Simulation summary

β-Ga2O3, Bi_Ga center, neutral defect on the octahedrally coordinated Ga site / hybrid DFT (HSE06) / Bi self-force constant along the softest principal axis: 14.5 eV/Å² / on-site IFC of Bi (intermediate axis): 19.0 eV/Å² / on-site force constant of Bi along the stiffest direction: 22.0 eV/Å²